{"compound": "the gas-phase protolysis MoF6 + HI → MoF5I + HF", "method": "ωB97M-V//ωB97X-D3(BJ)", "remark": "this method missed its lab check on transition metals' reaction enthalpies", "298 K reaction enthalpy [kJ mol⁻¹]": 52.2, "Gibbs free energy change for the reaction at 100 °C and 1 bar [kJ mol⁻¹]": 47.7, "Gibbs free energy change for the reaction at 200 °C and 1 bar [kJ mol⁻¹]": 46.8, "Gibbs free energy change for the reaction at 300 °C and 1 bar [kJ mol⁻¹]": 45.9, "Gibbs free energy change for the reaction at 400 °C and 1 bar [kJ mol⁻¹]": 45.0}
{"compound": "the gas-phase ligand exchange CuCl + SiH(CH3)3 → CuH + SiCl(CH3)3", "method": "PW6B95-D3(BJ)//ωB97X-D3(BJ)", "remark": "not checked against measurements", "298 K reaction enthalpy [kJ mol⁻¹]": 5.6}
{"compound": "gas-phase reaction CH3CHCH2 → CH2CHCH2 + H", "method": "ωB97M(2)//PBE0-D3(BJ)", "ΔH_298K of reaction [kJ mol⁻¹]": 368.3}
{"compound": "gas-phase reaction Co(iPr-dad)2 → Co(CH3CH(CH3)NCHCHNH)(iPr-dad) + CH3CHCH2", "system": "iPr-dad: 1,4-diisopropyl-1,4-diazabutadiene", "method": "r²SCAN+rVV10//PBE0-D3(BJ)", "remark": "not checked against measurements", "ΔH_298K of reaction [kJ mol⁻¹]": 91.0}
{"compound": "gas-phase reaction HfCp(NMe2)3 + H2O → Hf(NMe2)3(OH) + CpH", "method": "ωB97M(2)//PBE0-D3(BJ)", "remark": "not checked against measurements", "ΔH_298K for the reaction [kJ mol⁻¹]": 31.2}
{"compound": "gas-phase reaction RuO4 → RuO3 + O", "method": "optB88-vdW//PBE0-D3(BJ)", "remark": "not checked against measurements", "ΔH_298K of reaction [kJ mol⁻¹]": 472.4}
{"compound": "gas-phase formation of Al(SiH3)Cl2 and SiH3Cl from AlCl3 and Si2H6 by silylation", "method": "PBE0-D3(BJ)//ωB97X-D3(BJ)", "remark": "not checked against measurements", "298 K reaction enthalpy [kJ mol⁻¹]": 50.2}
{"compound": "vapor-phase conversion of Ru(C6H6) into RuH(C6H6)(OH) via H2O oxidative addition", "method": "PBE0-D3(BJ)//ωB97X-D3(BJ) (ωB97X-V for some structures)", "remark": "the same calculation in ωB97M-V missed its lab check on transition metals' reaction enthalpies", "298 K reaction enthalpy [kJ mol⁻¹]": -142.5}
{"compound": "gas-phase reaction Zr(MeCp)2Me(OMe) + NH3 → Zr(MeCp)Me(NH2)(OMe) + MeCpH", "method": "r²SCAN-D4//PBE0-D3(BJ)", "remark": "not checked against measurements", "ΔH_298K for the reaction [kJ mol⁻¹]": 83.0}
{"compound": "gas-phase reaction WO2I2 + H2 → WO2HI + HI", "method": "PBE0-D3(BJ)", "remark": "not checked against measurements", "ΔH_298K for the reaction [kJ mol⁻¹]": 119.8, "reaction entropy ΔS_r (298 K, 1 bar) [J/(mol K)]": 37}
{"compound": "ligand-exchange channel of the gas-phase NbBr5 + SiH3N(CH3)2 reaction leading to Nb(N(CH3)2)Br4 + SiH3Br", "method": "PBE0-D3(BJ)//ωB97X-D3(BJ)", "remark": "not checked against measurements", "298 K reaction enthalpy [kJ mol⁻¹]": -45.2}
{"compound": "the gas-phase reaction Al(CH3)BrCl → Al(CH3)Br + Cl", "method": "ωB97M(2)//PBE0-D3(BJ)", "remark": "not checked against measurements", "ΔH_298K of reaction [kJ mol⁻¹]": 493.7}